## SnHfO$_4$ in Cmmm, -1.5% uniaxial strain along [010]
PBE results
lattice constant a: 6.837 Å
lattice constant b: 6.795 Å
lattice parameter c: 3.238 Å
mass per unit volume: 7.974 g/cm^3
mean nearest-neighbour distance: 2.083 Å
average lateral strain: 0.171 %

## Mo$_2$SSe$_3$ in P$\bar{3}$m1
PBE+D3(BJ) results
lattice constant a: 3.244 Å
lattice parameter c: 25.14 Å
mass per unit volume: 6.678 g/cm^3
mean nearest-neighbour distance: 2.486 Å

## Zn$_7$Co$_2$MnO$_{10}$ in P3m1
PBE+U results
lattice constant a: 3.303 Å
lattice parameter c: 26.61 Å

## TiSi2TaC4 in P3m1
PBE results
lattice constant a: 3.210 Å
lattice parameter c: 10.92 Å
mass per unit volume: 5.677 g/cm^3
mean nearest-neighbour distance: 1.954 Å
smallest first-neighbour distance of titanium: 2.002 Å
maximum first-shell bond length around titanium: 2.122 Å